Computed values

We ran DFT-r2SCAN on a neutral Zn vacancy (site 2 of 4) in MgZn2Se2Te [P3m1, trigonal] (48 atoms per supercell) and found that its computed widest gap near the Fermi level is 1.241 eV and its computed gap between filled and empty levels is 0.000 eV.
When substitutional Au on the Cu site in Pd3CuGa2 [P4/mmm, tetragonal] (1 of 4 replaced) is calculated with DFT-HSE06, the substitution energy is 0.26 eV.
When Fr3CsH4O4 [P1, triclinic] is calculated with DFT-HSE06, the formation energy is -1.24 eV per atom.
We ran rVV10 on a neutral Cl antisite on the Tc site in beta-technetium(III) chloride (32 atoms per supercell) and found that its density of states within about 0.4 eV of the Fermi level is 0.735 states/eV per atom.
When a (100)-oriented YTi2Al4 surface [I4/mmm, tetragonal] (10.3 Å thin film) is calculated with BLYP, the work function is 4.00 eV.
When a two-dimensional (2D) nanosheet of diantimony tritelluride (Sb2Te3) [P-3m1, trigonal] (layer count 2) is calculated with optB88-vdW, the electron affinity is 4.60 eV.
We ran DFT-PBEsol on HgZn2SeTe2 [Pm, monoclinic] and found that its shear modulus (Hill average) is 20.29 GPa, its Young's modulus (Hill average) is 53.65 GPa and its Poisson's ratio (Hill average) is 0.322.
We ran MACE-MPA-0 (machine-learned potential) on a neutral Sb antisite on the Ti site in Sc2Ti2BiSb [I4mm, tetragonal] (30-atom supercell, referenced to the pure elements) and found that its formation energy is 0.72 eV.